{"compound": "Y2Ga3N5", "space_group": "Imm2", "method": "PET-MAD-S 1.6 (machine-learned potential)", "compression modulus [GPa]": 154}
{"compound": "tetragonal SrFeCoSi2", "space_group": "I-4m2", "system": "under biaxial strain of +2.25% in the (001) plane", "method": "DFT-r2SCAN", "perpendicular strain ε⊥ along the (001) normal [%]": -2.005}